DFT results

r²SCAN predicts that the trigonal ordered Ge₀.₁₂₅Si₀.₈₇₅O₂ (101̄0) surface (P3₁21, no. 152) (remark: perhaps lowered by a distortion) has a surface energy per unit area of 2.2 J m-2.
r²SCAN predicts that Ge5Te6 (R-3m) has a theoretical density of 6.13 g cm⁻³, an energy relative to competing phases of 43 meV atom⁻¹, a cohesion energy of 3.02 eV/atom and a DOS at the Fermi level of 0.53 per eV per atom.
r2SCAN+rVV10 predicts that orthorhombic CuZnGaSe₃ (C222₁, no. 20) has a shear modulus of 31 GPa and an elastic modulus of 82 GPa.
Boltzmann equation in PET-OMat, on a structure that the potential relaxed and DFT didn't, with Mg's mass set to 50.9 predicts that tetragonal MgGa₂O₄ (magnesium gallate) (P4₁22, no. 91) (temperature: 300, grain: 50, mass of: Mg, mass: 50.9) has an average lattice thermal conductivity at 300 K for a grain size of 50 nm (BTE, machine-learning potential, atomic mass of one element changed) of 7.43 W/(m K).
r2SCAN+rVV10 gives Sc5SnTe5 (C2/m) a magnetization M of 0.0 μ_B/atom.
r2SCAN+rVV10 predicts that tetragonal CsNa₂AsO₄ (I4̄2m, no. 121) has a max. principal κL (300 K, BTE, r2SCAN) of 1.83 W/(m K).
Boltzmann equation in r2SCAN+U gives triclinic Sr₁₆Cu₈O₂₃ (P1̄, no. 2) a mean fractional phonon linewidth ⟨Γ/ω⟩ at T = 300 K from r²SCAN+U of 2.3 %.
r²SCAN gives the rhombohedral Gd₃InO₆ (112̄3) surface (R3̄, no. 148) a surface energy per unit area of 1.2 J m-2.